When diffusion of the pair of substitutional Cu and a vacancy on Ni sites along the Σ9 (221)[1-10] symmetric tilt grain boundary in CsCl-type NiAl is calculated with r2SCAN (remark: not checked against measurements; a path might leave an antisite behind; a lower path may exist), the [11-4] migration barrier is 2.80 eV, the minimum migration barrier over directions, relative to the bulk value is -0.63 eV and the migration barrier in the easiest direction minus the bulk's, plus the segregation energy is -1.21 eV.
When gaseous Ga(MeCp)Me2 (name: dimethyl(methylcyclopentadienyl)gallium) is calculated with binary-encounter-Bethe (BEB) theory on G0W0 levels//ωB97X-D3(BJ) (remark: not checked against measurements), the electron collisional ionisation rate coefficient in a Maxwellian plasma with kT_e = 2 eV is 1e-15 m³/s, the electron collisional ionisation rate coefficient in a Maxwellian plasma with kT_e = 3 eV is 6.8e-15 m³/s, the electron collisional ionisation rate coefficient in a Maxwellian plasma with kT_e = 5 eV is 3.9e-14 m³/s and the electron collisional ionisation rate coefficient in a Maxwellian plasma with kT_e = 10 eV is 1.9e-13 m³/s.
We ran r²SCAN+rVV10 on the antipolar Pbca phase of ZrO2 with Tb substituted on 12.5% of the cation sites and 3.12% of the O sites vacant for charge compensation (zero pressure, one Zr28Tb4O62 SQS) and found that its Bader charge of Tb (average) is 2.21 e, its Bader charge of Zr (average) is 2.68 e and its Bader charge of O (average) is -1.35 e.
We ran rev-vdW-DF2 on an ordered monolayer of the alkyne C6H10 (R-C≡CH → RCC* + ½ H2, R = butyl) on bare (110)-oriented tantalum surface (coverage 3.72 molecules nm⁻², 2 per surface cell) (remark: not checked against measurements) and found that its ΔE_rxn per molecule (vs uncoated surface + gas, negative if favourable) is -4.20 eV, its monolayer formation energy per unit area from the uncoated surface and the gas (negative if favourable) is -15.7 eV/nm² and its work function Φ of the uncoated substrate is 4.99 eV.
We ran r²SCAN on HSE06 geometries on the F(O)–F(O) center in alpha-alumina (charge -1, spin 1/2, about C1 symmetry, nucleus: O with 4 Al at 1.84 to 2.07 Å, 2.98 Å from the atom with the most spin) (remark: this charge is never the stable one; in a test radical the isotropic part was over 25% off the all-electron value) and found that its isotropic ¹⁷O HFCC is -74.5 MHz and its anisotropic ¹⁷O hyperfine coupling constant b (A∥ = a + 2b) is -8.94 MHz.
When sodium diffusion by exchange with a vacancy in purple plague (Fm-3m) (substitutional on the Al site, paired with V_Al) is calculated with r2SCAN (remark: this method missed its lab check), the diffusion activation energy at constant vacancy concentration is 0.82 eV.
When an F atom (in F5Mo; bonded to Mo, and to Zn of the surface; F-Mo 1.98 Å, F-surface Zn 2.13 Å) of reacted MoF6 (split into F5MoO (with O from the slab, on Zn) and F (on Zn)) on fluorinated ZnO(10-10) surface of wurtzite, 11.9 F per nm² (0.75 nm⁻² coverage) is calculated with r²SCAN ΔSCF on r²SCAN+rVV10 geometries (remark: not checked against measurements; the surface is metastable, as it has a lower form; other products may be lower), the E_B(F 1s) − E_B(F 1s, F bonded to Mo in MoF6 gas) is -1.21 eV, the initial-state contribution to the F 1s core-level shift relative to F bonded to Mo in gas-phase MoF6 is -0.23 eV and the electronic relaxation part of the fluorine 1s XPS shift, referenced to F attached to Mo in MoF6 vapour is -0.98 eV.
We ran r2SCAN on a Si dangling bond (backed by two Si and one O) near the interface of HfO2 on Si(001) (0.4 Å into the Si from interface 1, the upper (001) face of Si against HfO2, total charge 0, reaction: Si-H + NH3 → Si-NH2 + H2) (remark: one path at one site in one model; the products have a lower arrangement; only H's modes are counted; not checked against measurements) and found that its ΔZPE of the forward barrier for H is -0.081 eV, its forward-barrier shift from zero-point motion with deuterium is -0.057 eV, its ΔZPE of the reverse barrier with hydrogen is 0.094 eV, its ZPVE correction to the reverse reaction barrier with D is 0.066 eV, its ZPE(final state) − ZPE(initial state), H isotope is -0.175 eV and its zero-point vibrational energy (ZPVE) correction to the energy of reaction, deuterium case is -0.124 eV.
We ran binary-encounter-Bethe (BEB) theory on G0W0 levels//ωB97X-D3(BJ) on gaseous N(OH) (name: hydroxonitrogen) (remark: this method missed its lab check) and found that its maximum total electron-impact ionization cross section is 3.69 Å².
When the reaction Al(CH3)3(g) + H* → Al(CH3)2* + CH4(g) (exchange with a surface group; the two bonds swap partners) at a surface Si atom on H-covered 3C-SiC(001)-2×1 (1.52 nm² cell) is calculated with r²SCAN+rVV10 (remark: not checked against measurements), the E_ads before reaction (negative = bound) is -0.49 eV, the reaction energy after desorption of the gaseous product, relative to the separated reactants is -0.57 eV, the reaction energy from separated reactants to adsorbed products, before desorption is -0.73 eV and the energy required to desorb the gaseous product is 0.16 eV.
We ran PBEsol on the band of the Si-N stretch of NH2 bonded to Hf and Si (4 modes per cell) at the reacting site before the step N-HfCl(NH2)2* + NH3 → N-Hf(NH2)3* + HCl (earlier: HfCl4 binds at N-H and loses Cl as HCl, then NH3 replaces the grafted group's Cl with NH2, releasing HCl (twice)) on β-Si3N4(0001) with NH2 and NH coverages of 6.0 and 6.0 nm⁻² (1.5 nm² supercell) (remark: such values missed their lab check in r2SCAN+rVV10; less sure, as it couples to atoms that were held) and found that its intensity-weighted band centre (harmonic) is 786 cm^-1.
When an In atom (bonded to 4 O and 2 H; to 5 O without the defect; 1.92 Å from the defect) at an O vacancy holding two H (charge 0; as two H on metals; the missing O was bonded to 2 In and 2 Zn; nearest metals Zn at 1.9 Å, In at 2.2 Å, In at 2.5 Å, Zn at 2.7 Å and Zn at 3.6 Å) in a-In-Zn-O (cation ratio In:Zn = 1:5) is calculated with LAK on r²SCAN geometries (remark: such values missed their lab check, which had only other elements; a learned potential made the glass), the ¹¹⁵In NQCC (C_Q) is 216 MHz.
When a bilayer of ZrSSe (S-Zr-Se from the bottom) in AbC AcB stacking (anion positions in capital letters, lowest atomic plane first) is calculated with HSE06 on r²SCAN+rVV10 geometries (remark: not checked against measurements), the calculated band gap E_g is 1.41 eV.
We ran r²SCAN + T-matrix on Al on Sn's site in rutile SnO2 (P42/mnm) (neutral, 1 unpaired electron) (remark: not checked against measurements; leaves out scattering by the defect's spin or reorientation; sensitive to a small gap between the defect's levels) and found that its first (lowest) phonon-scattering resonance frequency, from phase shifts, whether sharp or broad is 2.8 THz.
We ran a mean-field microkinetic model on rev-vdW-DF2 (worse than guessing on published processes) on thermal ALD of Rh on Rh(100) from Rh(C2H4)2Cp, then O3 (doses: 10 Pa for 2 s then 100 Pa for 10 s, with 5 s purges) (remark: this model missed its lab check; the precursor already loosens a ligand as it lands; the model has no sink for the precursor's carbon, so any that stays limits growth; saturation is unsure, as dense layers rebuild the surface; the precursor may go on decomposing, so the real window may end far lower; the film may be impure) and found that its minimum temperature of the ALD window, scanned from 50 to 400 °C is 125 °C.
We ran PBEsol on r²SCAN geometries on sodium diffusion by exchange with a vacancy in niobium (Im-3m) (substitutional on the Nb site, paired with V_Nb) (remark: the same calculation in r2SCAN missed its lab check on differences between solutes) and found that its diffusion activation energy at the equilibrium vacancy concentration is 3.02 eV and its diffusion activation energy at constant vacancy concentration is 0.16 eV.
When the Li(Al)–B(Al) center in aluminum nitride (charge -1, spin 1/2, about C1 symmetry, nucleus: N with 1 B at 1.67 Å and 3 Al at 1.93 to 1.94 Å, 2.5 Å from the atom with the most spin) is calculated with HSE06, the a_iso(¹⁴N) is 15.0 MHz, the axial part b of the ¹⁴N hyperfine interaction (A∥ = a_iso + 2b) is 4.78 MHz, the ¹⁴N NQCC is 1.54 MHz, the EFG asymmetry parameter η is 0.23, the N↑ − N↓ in the atom's Voronoi cell is 0.087 electrons and the l = 0 projected spin population in the atom's PAW sphere is 0.006 electrons.
We ran HSE06 on Sn on Hf's site next to Ti on Hf's site in monoclinic HfO2 (P21/c) (charge +1, spin 1/2, about C1 symmetry, nucleus: Sn with 7 O at 2.03 to 2.37 Å, part of the defect, 2.27 Å from the atom with the most spin) (remark: the isotropic part lacks core polarization) and found that its Fermi contact term of the ¹¹⁹Sn hyperfine interaction is 70.6 MHz and its axial component b of the tin-119 hyperfine tensor (A∥ = A_iso + 2b) is 3.48 MHz.
We ran LAK on r²SCAN geometries on an O atom (bonded to 4 In; 3.99 Å from the defect) at an O vacancy (charge 0; the missing O was bonded to 2 In and 1 Ga; nearest metals Ga at 1.6 Å, In at 1.9 Å, In at 2.6 Å, Ga at 3.1 Å and In at 3.6 Å) in a-In-Ga-O (cation ratio In:Ga = 2:1) (remark: such values missed their lab check; a learned potential made the glass) and found that its C_Q (e²qQ/h) of ¹⁷O is 2.78 MHz.
When a short-circuited Mo(110)/wurtzite Al0.67Sc0.33N(0001)/Mo(110) capacitor (8 cation planes thick, ordered alloy with zigzag chains of the rarer cation, bcc Mo strained to fit the film, single domain, with Si in place of all the outermost cations at its top interface, polarized away from the top interface) is calculated with r²SCAN+rVV10 (remark: not checked against measurements; an interface reacted), the internal electric field along the film normal (positive along the polarization) is 3.0 MV/cm.
We ran rev-vdW-DF2 on the dissociation of adsorbed SiCl2F into adsorbed SiClF and Cl on Mo/Si-terminated tetragonal MoSi2(110) (remark: this method missed its lab check) and found that its reaction barrier measured from the adsorbed reactant is 0.07 eV.
When the reaction O-TiCl3* + H2O → O-TiCl2(OH)* + HCl (co-reactant's ligand exchange; following O-H* + TiCl4 → O-TiCl3* + HCl; the grafted Ti is bonded to one O and two OH of the surface) on hydroxylated hexagonal La2O3(0001), with 10.0 OH per nm² (1.20 nm² cell) is calculated with r²SCAN+rVV10 (remark: this method missed its lab check on barriers; the barrier may be largely the molecule's release from another site), the E_a from the adsorbed state is 0.97 eV, the transition state energy with respect to the isolated reactants is -0.02 eV, the reverse barrier from an intermediate is 0.89 eV and the overall barrier height, largest energy difference between any state and a later, higher one, counting desorption is 1.51 eV.
When the removal of one surface atom as GeO(g) on 1.6 O per nm² adsorbed on Ge(100)-(2×1) with both atoms of every dimer singly capped by Cl (surface unit cell of 1.28 nm²) is calculated with RPBE//r²SCAN+rVV10 (remark: not checked against measurements; a rebuilt layer, which a real surface needn't reach; an upper bound), the energy required for removal at the least strongly held site found, any ligands being taken from the surface is 2.26 eV.
We ran rev-vdW-DF2 on SiH4 adsorbed on Ru/Si-terminated CsCl-type RuSi(110) precovered with 12.3 F per nm² (0.97 nm² cell) (remark: this method missed its lab check on clean surfaces; the surface itself rearranges; the layer rearranges into a lower form than its reference; an adsorbed state may be short-lived; only a state on top of the layer, and a chemisorbed one may have been missed; it may split as it lands; the layer has a lower arrangement that the search missed; may include a further rebuilding of the surface) and found that its adsorption energy (negative values indicate binding) is -0.29 eV.